Computed values

With PBE, we obtain for GeSi5C6 [P3m1] a formation energy from the elements of -0.15 eV/atom.

With PET-OMat-S+D3(BJ) (machine-learned potential), we obtain for hexagonal AlB3N4 [P-6m2, no. 187] a formation energy from the elements of -0.64 eV/atom.